## Y2Ir2O7 (Fd-3m), P substituting for O (next to 2 Ir), 1 in 28
HSE06 results
remark: doubtful: the run may have ended in a false, metastable or unconverged electronic or spin state
substitution energy: 4.02 eV

## Sn5Si7 (Pmm2), Co(Si) (site 3 of 7), 1 in 14
r2SCAN+rVV10 results
remark: doubtful
net spin moment of the cell: 0.375 μB
largest spin moment on one atom: 0.593 μB

## MoNiAl10 (R-3), Co(Ni), 1 in 4
r2SCAN results
substitution energy: 0.00 eV

## W2Ir9Pt (P4/mmm), neutral V(Ir) (site 4 of 4), 48-atom cell, from the pure elements
PBEsol results
defect formation energy: 2.47 eV

## W2AlInO8 (Cm)
PBEsol results
calculated band gap: 0.86 eV

## Sc2PtNiZn4 (Amm2)
PBEsol results
energy of formation: -0.52 eV/atom

## wurtzite ZnS (P63mc), Te substituting for S, 12.5% Te
HSE06 results
calculated widest gap near the Fermi level: 2.606 eV
calculated gap between filled and empty levels: 2.606 eV
expt.: undoped ZnS (2H, P63mc): band gap 3.91 eV (2 K, gap at Gamma)

## SrPtGa3 (I4mm)
PBEsol results
density of states within about 0.4 eV of the Fermi level: 0.423 states/eV per atom

## Lu2TiO5 (Cmcm), (001) slab, 10.3 Å film
HSE03 results
ionization energy: 5.29 eV

## ZrTiSn, thin (001)-oriented layer, about 8 Å thick (on the ordered crystal's own axes), with Ga for the outermost Sn
LDA results
remark: doubtful
work function: 3.81 eV

## MgTl2SnS4 (I-42m)
evGW@r2SCAN results
calculated widest gap near the Fermi level: 2.084 eV
calculated gap between filled and empty levels: 2.084 eV

## ZrMoGe (Pnma), (001) slab, 4.1 Å film
HSE12s results
density of states within about 0.2 eV of the Fermi level: 0.872 states/eV per atom

## Sr2RhNi3Sb4 (C222), Co(Ni) (4-fold site), 1 in 9
PBEsol results
density of states within about 0.4 eV of the Fermi level: 0.615 states/eV per atom
spin polarisation near the Fermi level: -3.17 %
net spin moment of the cell: 1.484 μB
largest spin moment on one atom: 1.030 μB

## Si3Ge (Fmm2)
PET-MAD-S 1.6 (machine-learned potential) results
volume: 21.9 Å³/atom

## Ag3PTe4 (Pmn21), (110) surface, 11.3 Å film
HSE06 results
calculated band gap: 1.44 eV

## Nb8Rh (I4/mmm)
PBEsol results
lowest optical phonon at the zone centre (negative if imaginary): 120.2 cm⁻¹